First-principles data

formula, symmetry, theory, remark, result
WTiCaO6, No. 163, HSE06, -, high-frequency dielectric constant 4.19; refractive index 2.05; birefringence 0.389; optical reflectivity at photon energies below Eg 0.118; clamped-ion polarisability 14.0 Å³ per formula unit
GaBiSe3, No. 40, r²SCAN + spin-orbit coupling, "The undoped crystal's own electrons and holes change the coefficient by 10 μV/K or more up to 10¹⁸ per cm³ at 900 K, and the second set's often at heavier doping and lower temperature too. Those values hang on the gap, and on giving electrons and holes the same relaxation time. r2SCAN usually makes a gap too narrow. HSE06 gives these bands a gap of 1.48 eV", intrinsic thermopower at 600 K -461 μV K⁻¹; intrinsic thermopower at 900 K -237 μV K⁻¹